Calculated properties

[vdW-DF3-opt2] rhombohedral As2BaPb2 (R-3m, rhombohedral): calculated density = 7.30 g cm⁻³, energy relative to the most stable decomposition products = -66 meV per atom
[DFT (r2SCAN)] hexagonal B5BiSc3 (P-6m2, hexagonal): calculated density = 5.57 g cm⁻³, energy relative to the most stable decomposition products = 74 meV per atom, cohesive energy = 5.81 eV/atom, electronic DOS g(EF) = 0.34 per eV per atom
[HSEsol] monoclinic Cl32Cs15I16NaPd8 (C2, monoclinic): calculated density = 4.26 g cm⁻³, energy relative to the most stable decomposition products = 13 meV per atom
[r²SCAN+rVV10] Cd4ZnTe5 (R3m): calculated density = 5.75 g cm⁻³, energy relative to the most stable decomposition products = 14 meV per atom, cohesive energy = 2.46 eV/atom
[DFT (r2SCAN)] rhombohedral CaHgO2 (R-3m, rhombohedral): calculated density = 6.56 g cm⁻³, energy relative to the most stable decomposition products = -110 meV per atom, cohesive energy = 3.98 eV/atom
[DFT (r2SCAN)] Cr3RuO6 (C2): calculated density = 5.96 g cm⁻³, energy relative to the most stable decomposition products = 43 meV per atom, cohesive energy = 5.43 eV/atom
[DFT (r2SCAN)] trigonal Al2CFe3O2 (P-3m1, trigonal): calculated density = 5.22 g cm⁻³, energy relative to the most stable decomposition products = 511 meV per atom, cohesive energy = 5.24 eV/atom, electronic DOS g(EF) = 0.47 per eV per atom
[DFT (r2SCAN)] tetragonal Pd4Ru5V7 (P4mm, tetragonal): calculated density = 9.61 g cm⁻³, energy relative to the most stable decomposition products = 95 meV per atom, cohesive energy = 5.26 eV/atom, electronic DOS g(EF) = 0.82 per eV per atom
[DFT (r2SCAN)] trigonal Ni9Rh3Sb8SnTe7 (P3m1, trigonal): calculated density = 7.99 g cm⁻³, energy relative to the most stable decomposition products = 51 meV per atom, cohesive energy = 3.77 eV/atom, electronic DOS g(EF) = 0.38 per eV per atom
[r²SCAN+rVV10] MgIn4Te4 (R-3m): calculated density = 5.70 g cm⁻³, energy relative to the most stable decomposition products = 78 meV per atom, cohesive energy = 2.94 eV/atom, electronic DOS g(EF) = 0.09 per eV per atom
[r²SCAN+U+rVV10] monoclinic F8Mo9O23 (Cm, monoclinic): calculated density = 4.30 g cm⁻³, energy relative to the most stable decomposition products = 7 meV per atom
[DFT (r2SCAN)] Ir36Zn36B (P3m1): calculated density = 15.31 g cm⁻³, energy relative to the most stable decomposition products = 43 meV per atom, cohesive energy = 4.50 eV/atom, electronic DOS g(EF) = 0.28 per eV per atom
[DFT (r2SCAN)] orthorhombic C4Hf3U (Cmmm, orthorhombic): calculated density = 12.89 g cm⁻³, energy relative to the most stable decomposition products = 19 meV per atom, cohesive energy = 7.74 eV/atom, electronic DOS g(EF) = 0.36 per eV per atom
[DFT (r2SCAN)] rhombohedral GeN4Ti5 (R-3m, rhombohedral): calculated density = 5.63 g cm⁻³, energy relative to the most stable decomposition products = 46 meV per atom, cohesive energy = 6.29 eV/atom, electronic DOS g(EF) = 0.52 per eV per atom
[DFT (r2SCAN)] tetragonal Mo2NSnTa (P4/nmm, tetragonal): calculated density = 10.80 g cm⁻³, energy relative to the most stable decomposition products = 146 meV per atom, cohesive energy = 5.85 eV/atom, electronic DOS g(EF) = 0.46 per eV per atom
[r²SCAN+rVV10] Ta2MoO8 (Cmcm): calculated density = 6.40 g cm⁻³, energy relative to the most stable decomposition products = 105 meV per atom, cohesive energy = 6.78 eV/atom
[DFT (r2SCAN)] Ta3Re (Fm-3m): calculated density = 17.90 g cm⁻³, energy relative to the most stable decomposition products = 59 meV per atom, cohesive energy = 8.10 eV/atom, electronic DOS g(EF) = 0.74 per eV per atom
[DFT (r2SCAN)] TmMg2 (P63/mmc): calculated density = 4.80 g cm⁻³, electronic DOS g(EF) = 0.81 per eV per atom
[hybrid DFT (HSE06)] monoclinic GeMg38O40 (Pm, monoclinic): calculated density = 3.67 g cm⁻³, energy relative to the most stable decomposition products = 18 meV per atom
[DFT (r2SCAN)] monoclinic Ba2CaSnTe4 (P2/m, monoclinic): calculated density = 5.13 g cm⁻³, energy relative to the most stable decomposition products = 48 meV per atom, cohesive energy = 3.87 eV/atom
[r²SCAN+rVV10] cubic AgSTe (P2_13, cubic): calculated density = 6.27 g cm⁻³, energy relative to the most stable decomposition products = 35 meV per atom, cohesive energy = 2.95 eV/atom, electronic DOS g(EF) = 0.57 per eV per atom
[r²SCAN+rVV10] monoclinic Ag11As3GaGdSe16 (Cm, monoclinic): calculated density = 6.02 g cm⁻³, energy relative to the most stable decomposition products = 75 meV per atom, cohesive energy = 3.21 eV/atom
[r²SCAN+U] cubic CsF6FeNaRb (F-43m, cubic): calculated density = 4.31 g cm⁻³, energy relative to the most stable decomposition products = 5 meV per atom
[r²SCAN+rVV10] monoclinic Te10V7 (C2/m, monoclinic): calculated density = 6.60 g cm⁻³, energy relative to the most stable decomposition products = 38 meV per atom, cohesive energy = 4.05 eV/atom, electronic DOS g(EF) = 0.48 per eV per atom
[r²SCAN+rVV10] tetragonal Ag2GeMgTe4 (I-42m, tetragonal): calculated density = 5.43 g cm⁻³, energy relative to the most stable decomposition products = 37 meV per atom, cohesive energy = 3.06 eV/atom
[r²SCAN+rVV10] rhombohedral AgCaCl3 (R3c, rhombohedral): calculated density = 3.35 g cm⁻³, energy relative to the most stable decomposition products = 25 meV per atom, cohesive energy = 3.79 eV/atom
[r²SCAN+rVV10] orthorhombic PdSeSi (Pca2_1, orthorhombic): calculated density = 6.68 g cm⁻³, energy relative to the most stable decomposition products = 120 meV per atom, cohesive energy = 4.46 eV/atom
[DFT (r2SCAN)] K2LiGdH6 (Fm-3m): calculated density = 2.59 g cm⁻³, cohesive energy = 2.45 eV/atom
[DFT (r2SCAN)] monoclinic InSr5 (P2_1/c, monoclinic): calculated density = 3.09 g cm⁻³, energy relative to the most stable decomposition products = 19 meV per atom, cohesive energy = 2.11 eV/atom, electronic DOS g(EF) = 0.69 per eV per atom
[DFT (r2SCAN)] hexagonal Ni3Pr4Th3 (P6_3mc, hexagonal): calculated density = 8.91 g cm⁻³, energy relative to the most stable decomposition products = 29 meV per atom, electronic DOS g(EF) = 0.92 per eV per atom
[DFT (r2SCAN)] K4Zn5W6O25 (R3): calculated density = 4.94 g cm⁻³, energy relative to the most stable decomposition products = 108 meV per atom, cohesive energy = 5.34 eV/atom
[r²SCAN+rVV10] tetragonal BaSSbTh (P4/nmm, tetragonal): calculated density = 6.76 g cm⁻³, energy relative to the most stable decomposition products = 18 meV per atom, cohesive energy = 5.36 eV/atom, electronic DOS g(EF) = 0.45 per eV per atom